{"formula": "amorphous InGaZnO4 (cooled at 270 K/ps)", "case": "Ga atom (bonded to 5 O at 1.86 to 1.98 Å), defect-free, quenched sample 5", "xc": "LAK on r2SCAN geometries", "remark": "such values missed their lab check; a learned potential made the glass", "nuclear quadrupole coupling constant C_Q of ⁷¹Ga [MHz]": -11.1}
{"formula": "Ga₂O₃ (amorphous)", "case": "Ga atom (bonded to 5 O at 1.86 to 2.06 Å), defect-free, melt-quenched sample 2", "xc": "r2SCAN with semicore states", "remark": "such values missed their lab check; a learned potential made the glass", "nuclear quadrupole coupling constant C_Q of ⁷¹Ga [MHz]": 7.6}
{"formula": "amorphous oxide with a metal composition of In:Ga:Zn = 1:3:2", "case": "Ga atom (bonded to 4 O; 3.66 Å from the defect) at an O vacancy holding one H (charge -1; as H on metal; the missing O was bonded to 1 In, 1 Ga and 2 Zn; nearest metals Ga at 1.5 Å, Zn at 1.9 Å, Zn at 2.6 Å, In at 2.7 Å and Ga at 3.6 Å)", "xc": "LAK on r2SCAN geometries", "remark": "such values missed their lab check; a learned potential made the glass; it may ionize in a larger cell; metals trap two of the electrons, and in HSE06 such forms are almost never as stable as charge +1", "nuclear quadrupole coupling constant C_Q of ⁷¹Ga [MHz]": -18.9}